Computed values

Task: estimate the r2SCAN on r2SCAN+rVV10 geometries result for one Cl2 molecule in carbon-doped oxide (SiCOH) with one CH3 per Si (amorphous Si22C22O33H66 model) (at the bottleneck in one periodic cell, closest contact 2.51 Å between Cl of the gas and H of the glass, opening centred 1.17 Å from the nearest atom of the undisturbed structure) (remark: not checked against measurements; the glass is a bond-switching model; for the intact gas, which may also react with the glass; one of the path's saddles is unconfirmed, so the barrier may be too low; the top is approximate, as no saddle converged).
Answer: energy barrier for permeation from the gas phase to the highest saddle point on the most favourable path through the glass 0.78 eV and activation energy for diffusion, from the most stable site to the top of the easiest path through the glass 0.92 eV

Q: What does rev-vdW-DF2 on r2SCAN+rVV10 geometries give for one He atom in non-crystalline Ta3N5 (at one cell's bottleneck, in a ring of 4 Ta and 4 N atoms, centred 1.82 Å from the nearest atom of the undisturbed glass, closest contact He to N 2.04 Å) (remark: not checked against measurements; a learned potential made the glass)?
A: The energy barrier for permeation from the gas phase to the highest saddle point on the most favourable path through the glass is 1.79 eV and the activation energy for diffusion, from the most stable site to the top of the easiest path through the glass is 1.53 eV.

Task: estimate the r2SCAN+rVV10 result for one triplet O2 molecule in non-crystalline CaMgSi2O6 (at one cell's bottleneck, in a ring of 2 Ca, 4 Si and 6 O atoms, centred 1.47 Å from the nearest atom of the undisturbed glass, closest contact O to O 2.34 Å) (remark: not checked against measurements; a learned potential made the glass; bonds of the glass change; the search can miss sites where the gas takes an electron or reacts).
Answer: energy barrier for permeation from the gas phase to the highest saddle point on the most favourable path through the glass 1.51 eV, activation energy for diffusion, from the most stable site to the top of the easiest path through the glass 1.28 eV and ZPVE contribution to the permeation energy barrier 0.04 eV

Task: estimate the rev-vdW-DF2 on r2SCAN+rVV10 geometries result for one NH3 molecule in non-crystalline SiO2 (at one cell's bottleneck, in a ring of 11 Si and 11 O atoms, centred 2.2 Å from the nearest atom of the undisturbed glass, closest contact H to O 2.10 Å) (remark: not checked against measurements; a learned potential made the glass; a lower path may be missing).
Answer: energy barrier for permeation from the gas phase to the highest saddle point on the most favourable path through the glass 0.62 eV and activation energy for diffusion, from the most stable site to the top of the easiest path through the glass 1.36 eV

Task: estimate the r2SCAN on r2SCAN+rVV10 geometries result for one Cl2 molecule in non-crystalline GeS2 (at the bottleneck in one periodic cell, closest contact 2.82 Å between Cl of the gas and S of the glass, opening centred 2.29 Å from the nearest atom of the undisturbed structure) (remark: not checked against measurements; a learned potential made the glass; for the intact gas, which may also react with the glass).
Answer: energy barrier for permeation from the gas phase to the highest saddle point on the most favourable path through the glass 1.46 eV and activation energy for diffusion, from the most stable site to the top of the easiest path through the glass 1.60 eV

Q: What does PBE0-D3(BJ) on r2SCAN+rVV10 geometries give for one triplet O2 molecule in borosilicate glass with four B to 15 Si (modelled as Si30B8O72) (remark: not checked against measurements; the glass is a bond-switching model; the search can miss sites where the gas takes an electron or reacts)?
A: The gas permeation barrier, taken as the maximum insertion energy along the easiest path through the glass with respect to the free gas (median of 5 supercells) is 0.72 eV and the median of ETS − E_min for diffusion over 5 cells (TS: highest point of the easiest path through the glass, min: lowest-energy site) is 0.94 eV.

Q: What does rev-vdW-DF2 on r2SCAN+rVV10 geometries give for one N2 molecule in amorphous GeSe (at one cell's bottleneck, in a ring of 11 Ge and 5 Se atoms, centred 1.8 Å from the nearest atom of the undisturbed glass, closest contact N to Se 2.88 Å) (remark: not checked against measurements; a learned potential made the glass; the top is approximate, as no saddle converged)?
A: The energy barrier for permeation from the gas phase to the highest saddle point on the most favourable path through the glass is 1.29 eV and the activation energy for diffusion, from the most stable site to the top of the easiest path through the glass is 1.05 eV.

Task: estimate the PBE0-D3(BJ) on r2SCAN+rVV10 geometries result for one triplet O2 molecule in non-crystalline TiSi2O6 (at one cell's bottleneck, in a ring of 1 Ti, 7 Si and 8 O atoms, centred 1.69 Å from the nearest atom of the undisturbed glass, closest contact O to O 2.51 Å) (remark: not checked against measurements; a learned potential made the glass; the search can miss sites where the gas takes an electron or reacts).
Answer: energy barrier for permeation from the gas phase to the highest saddle point on the most favourable path through the glass 0.83 eV and activation energy for diffusion, from the most stable site to the top of the easiest path through the glass 0.96 eV

Task: estimate the r2SCAN on r2SCAN+rVV10 geometries result for one N2 molecule in amorphous Na2Si2O5 (at one cell's bottleneck, in a ring of 4 Na, 3 Si and 7 O atoms, centred 1.28 Å from the nearest atom of the undisturbed glass, closest contact N to Na 2.48 Å) (remark: not checked against measurements; a learned potential made the glass; bonds of the glass change; a lower path may be missing).
Answer: energy barrier for permeation from the gas phase to the highest saddle point on the most favourable path through the glass 1.69 eV and activation energy for diffusion, from the most stable site to the top of the easiest path through the glass 1.48 eV

Task: estimate the r2SCAN on r2SCAN+rVV10 geometries result for one H2 molecule in amorphous MgAl2O4 (at one cell's bottleneck, in a ring of 4 Al and 4 O atoms, centred 1.66 Å from the nearest atom of the undisturbed glass, closest contact H to O 1.93 Å) (remark: not checked against measurements; a learned potential made the glass; bonds of the glass change; a lower path may be missing).
Answer: energy barrier for permeation from the gas phase to the highest saddle point on the most favourable path through the glass 2.26 eV and activation energy for diffusion, from the most stable site to the top of the easiest path through the glass 1.95 eV

Task: estimate the PBE0-D3(BJ) on r2SCAN+rVV10 geometries result for one Ar atom in non-crystalline Y2Si2O7 (at one cell's bottleneck, in a ring of 3 Y, 2 Si and 5 O atoms, centred 1.37 Å from the nearest atom of the undisturbed glass, closest contact Ar to O 2.49 Å) (remark: not checked against measurements; a learned potential made the glass; bonds of the glass change).
Answer: energy barrier for permeation from the gas phase to the highest saddle point on the most favourable path through the glass 3.86 eV and activation energy for diffusion, from the most stable site to the top of the easiest path through the glass 3.13 eV

Task: estimate the rev-vdW-DF2 on r2SCAN+rVV10 geometries result for one N2 molecule in x = 1.75 composition of a-SiOₓ modeled by Si40O70 (at one cell's bottleneck, in a ring of 7 Si and 6 O atoms, centred 2.13 Å from the nearest atom of the undisturbed glass, closest contact N to O 2.56 Å) (remark: not checked against measurements; the glass is a bond-switching model).
Answer: energy barrier for permeation from the gas phase to the highest saddle point on the most favourable path through the glass 1.39 eV and activation energy for diffusion, from the most stable site to the top of the easiest path through the glass 1.67 eV

Task: estimate the r2SCAN on r2SCAN+rVV10 geometries result for one Ne atom in non-crystalline MgSiO3 (at one cell's bottleneck, in a ring of 1 Mg, 4 Si and 5 O atoms, centred 1.77 Å from the nearest atom of the undisturbed glass, closest contact Ne to O 2.28 Å) (remark: not checked against measurements; a learned potential made the glass).
Answer: energy barrier for permeation from the gas phase to the highest saddle point on the most favourable path through the glass 1.87 eV and activation energy for diffusion, from the most stable site to the top of the easiest path through the glass 1.78 eV

Task: estimate the rev-vdW-DF2 on r2SCAN+rVV10 geometries result for one CO2 molecule in non-crystalline GeSe2 (at the bottleneck in one periodic cell, closest contact 2.83 Å between O of the gas and Se of the glass, opening centred 2.42 Å from the nearest atom of the undisturbed structure) (remark: not checked against measurements; a learned potential made the glass).
Answer: energy barrier for permeation from the gas phase to the highest saddle point on the most favourable path through the glass 0.75 eV and activation energy for diffusion, from the most stable site to the top of the easiest path through the glass 0.92 eV